First-principles data

We ran r2SCAN+rVV10 on Sc3CoIn [P63/mmc] and found that its DOS within ~0.2 eV of E_F is 0.882 states/eV per atom.
When a neutral Ag vacancy in Hf2ZrAgN [P4/mmm] (30-atom cell) is calculated with DFT-PBEsol, the DOS within ~0.4 eV of E_F is 0.742 states/eV per atom.
When the (100) surface of MoPtNi2 [I4/mmm] (5.6 Å film) is calculated with DFT-HSE06, the calculated E_g is 0.0 eV.
When YLuSc2InN5 [C2] is calculated with DFT-PBEsol, the E_f is -1.5 eV/atom.
We ran DFT-r2SCAN on AgTl2CrCl6 [C2/m] and found that its a is 12.19 Å, its cell parameter along the b axis is 7.028 Å and its unit-cell edge length c is 7.214 Å.
When a neutral Ga vacancy (site 6 of 7) in Ga7P3As3Sb [Cm] (42-atom cell, from the pure elements) is calculated with DFT (LDA) (remark: doubtful: it includes the strain energy of another functional's geometry), the formation energy is 3.3 eV.
When YGa3Al2(10-10) surface [P-3m1] (15.7 Å slab) is calculated with r2SCAN+SOC (remark: doubtful: it includes the strain energy of another functional's geometry), the surface formation energy is 1.0 J/m2.
We ran DFT-PBEsol on ScZr8(001) surface [I4/mmm] (6.6 Å slab) and found that its DOS within ~0.2 eV of E_F is 1.875 states/eV per atom.
We ran DFT-HSE06 on a Cu-on-Pt substitution (Cu_{Pt}) in Mg2PtSn [P4/mmm] (1 out of 8) (remark: doubtful: it includes the strain energy of another functional's geometry) and found that its substitution energy is 1.8 eV.
When Ag2CdGeS4 [Pmn21] is calculated with CAM-B3LYP, the energy at which optical absorption first reaches 10 per micrometre is 5.080 eV, the R(589 nm) is 13.09 %, the optical constant n at 589 nm is 2.134, the extinction coefficient k at 589 nm is 0.000, the optical constant n at 193 nm is 2.723 and the extinction coefficient k at 193 nm is 0.422.
When a W-on-Zr substitution (W_{Zr}) in zirconium monotelluride [P-6m2] (1 out of 18) is calculated with DFT-PBEsol, the substitution energy is 4.1 eV.
When Ti6Ni7(10-11) surface [R-3m] (4.0 Å slab) is calculated with DFT-HSE06, the DOS within ~0.2 eV of E_F is 0.728 states/eV per atom.
When IrCo4Al5(010) surface [Cmmm] (10.1 Å slab) is calculated with DFT-HSE06, the electron work function is 4.7 eV.
When a neutral S vacancy defect (Vac_{S}) (5-fold site) in Ca3Y3AgS8 [R-3m] (30-atom host supercell, chemical potentials taken from the elemental phases) is calculated with DFT-r2SCAN, the formation energy is 3.6 eV.
We ran vdW-DF on ScPt2Zn(110) surface [P4/mmm] (9.3 Å slab) and found that its electron work function is 4.1 eV.
When SrCa5V4O14 [Amm2] is calculated with DFT-r2SCAN, the ρ is 4.305 g/cc, the average nearest-neighbor distance is 2.027 Å, the a is 5.308 Å, the cell parameter along the b axis is 5.308 Å, the unit-cell edge length c is 19.60 Å and the mean nearest-neighbour (NN) distance of strontium for a coordination number of 9 is 2.601 Å.